Calculated properties

An ordered monolayer of the aminosilane C11H19NSi (O-H* + R-SiMe2(NMe2) → O-SiMe2R* + HNMe2, R = benzyl) on α-quartz SiO2(0001) with 9.7 geminal silanols per nm² (2.44 molecules per nm², 2 per cell) was studied in rev-vdW-DF2, where its average number of bonds to the surface equals 1 per molecule and its average Si–O bond length (molecule–surface) equals 1.71 angstrom.

Within rev-vdW-DF2, an ordered monolayer of the thiol C7H8S (R-SH → RS* + ½ H2, R = benzyl) on bare (111)-oriented rhodium surface (1-molecule cell, 3.22 molecules/nm²) is found to have an average number of bonds to the surface of 3 per molecule and an average S–Rh bond length (molecule–surface) of 2.49 angstrom.

An ordered monolayer of C6H6O (R-OH → RO* + ½ H2, R = phenyl) on bare (110)-oriented tungsten surface (2-molecule cell, 4.04 molecules/nm²) was studied in rev-vdW-DF2 (remark: a ring has leant over, and binds through its carbons), where its average number of bonds to the surface equals 6 per molecule, its average O–W bond length (molecule–surface) equals 2.00 angstrom and its average C–W bond length (molecule–surface) equals 2.47 angstrom.

Within rev-vdW-DF2, an ordered monolayer of the alkyne C8H6 (Si-H* + R-C≡CH → Si-CH=CHR*, R = phenyl) on H-capped Si(110) (every first-layer Si bearing a single H) (2-molecule cell, 4.79 molecules/nm²) is found to have an average number of bonds to the surface of 1 per molecule and an average C–Si bond length (molecule–surface) of 1.87 angstrom.

Within rev-vdW-DF2, an ordered monolayer of the thiol C7H8S (R-SH → RS* + ½ H2, R = benzyl) on clean RuAl(110) (2-molecule cell, 3.19 molecules/nm²) (remark: r2SCAN+rVV10's magnetism here may be an artefact; a ring has leant over, and binds through its carbons) is found to have an average number of bonds to the surface of 5 per molecule, an average C–Ru bond length (molecule–surface) of 2.36 angstrom, an average S–Ru bond length (molecule–surface) of 2.33 angstrom and a length of the bond between the molecule's sulfur atom and the surface aluminum atom of 2.62 angstrom.